Computed values

crystal & symmetry & case & theory & remark & axial ⁹¹Zr hyperfine coupling b (A∥ = a + 2b) [MHz] \\
\hline
HfZrO4 & Pc & F on O's site next to a vacancy of O, polar orthorhombic phase, Hf and Zr in alternate (001) planes, charge 0, spin 1/2, on the O site with 2 Hf and 1 Zr at a mean 2.11 Å and the O site with 2 Hf and 2 Zr at a mean 2.19 Å, about C1 symmetry, nucleus: Zr with 6 O at 2.05 to 2.27 Å, 3.53 Å from the atom with the most spin & PBEsol on HSE06 geometries & hardly checked against measurements for such a metal; the orbital term is left out, and may be large; the isotropic part lacks core polarization & -4.50 \\
baddeleyite (zirconium(IV) oxide) & - & point defect N$_\text{i}$, charge +2, spin 1/2, about C1 symmetry, nucleus: Zr with 7 O at 2.04 to 2.46 Å, 3.3 Å from the atom with the most spin & r2SCAN on HSE06 geometries & the isotropic part lacks core polarization; in a test radical the isotropic part was over 25% off the all-electron value & -1.43 \\